First-principles data

## Br/Cu(111) with 6.1 Br atoms nm⁻² adsorbed on the originally clean surface, reaction Br(g) → Br(surface), 0.66 nm² cell
r2SCAN+rVV10 results
remark: this method missed its lab check
mean energy of reaction for building up this coverage from zero: -3.39 eV

## F-covered InP(110) at a coverage of 10.9 F atoms/nm², starting from the clean surface, reaction 1/2 F2(g) → F(surface), 1.47 nm² cell
r2SCAN+rVV10 results
remark: this method missed its lab check on metals; a rebuilt layer, which a real surface needn't reach
mean energy of reaction for building up this coverage from zero: -3.55 eV
ΔE_r averaged over the coverage interval starting at 8.2 nm⁻² and ending at this coverage: -3.66 eV

## monoclinic HfO₂(1̄11) bearing 2.3 terminal and 2.3 bridging OH groups per nm², after uptake of 0.8 HCl per nm², reaction HCl(g) → HCl(surface, split or whole), 1.31 nm² cell
RPA@PBEsol//r2SCAN+rVV10 results
remark: not checked against measurements
mean energy of reaction for building up this coverage from zero: -1.77 eV

## AlN(101̄0) from a bare start, with 6.5 N per nm² substituted, each by 3 F, reaction N(surface) + 3 HF(g) → 3 F(surface) + NH3(g), 0.93 nm² cell
rev-vdW-DF2//r2SCAN+rVV10 results
remark: not checked against measurements; a rebuilt layer, which a real surface needn't reach
mean energy of reaction for building up this coverage from zero: -4.76 eV
ΔE_r averaged over the coverage interval starting at 4.3 nm⁻² and ending at this coverage: -3.85 eV

## F-adsorbed Ge(100) (θ = 4.7 F/nm², clean starting surface: p(2×2), buckled dimers), reaction 1/2 F2(g) → F(surface), 1.28 nm² cell
rev-vdW-DF2//r2SCAN+rVV10 results
remark: r2SCAN+rVV10 missed its lab check on metals
mean energy of reaction for building up this coverage from zero: -3.48 eV
ΔE_r averaged over the coverage interval starting at 3.1 nm⁻² and ending at this coverage: -3.42 eV

## initially bare NiSi(010), in the setting Pnma, whose b is the shortest axis, after adsorbing 3.5 Cl per nm², reaction 1/2 Cl2(g) → Cl(surface), 1.13 nm² cell
r2SCAN+rVV10 results
remark: not checked against measurements; the starting surface has a lower form
mean energy of reaction for building up this coverage from zero: -2.48 eV
ΔE_r averaged over the coverage interval starting at 0.9 nm⁻² and ending at this coverage: -2.45 eV

## reorganized amorphous SiO₂ surface with OH termination after HF adsorption to a coverage of 0.7 nm⁻², reaction HF(g) → HF(surface, split or whole), 1.45 nm² cell
rev-vdW-DF2//r2SCAN+rVV10 results
remark: not checked against measurements; a rebuilt layer, which a real surface needn't reach; one patch of a glass that a learned potential made
mean energy of reaction for building up this coverage from zero: -1.09 eV

## restructured a-Si₃N₄ with NH₂ and NH groups after adsorption of 3.4 HF molecules per nm², reaction HF(g) → HF(surface, split or whole), 1.16 nm² cell
r2SCAN+rVV10 results
remark: not checked against measurements; a rebuilt layer, which a real surface needn't reach; its edge-sharing tetrahedra may be unusually reactive; one patch of a glass that a learned potential made
mean energy of reaction for building up this coverage from zero: -2.17 eV
ΔE_r averaged over the coverage interval starting at 1.7 nm⁻² and ending at this coverage: -1.58 eV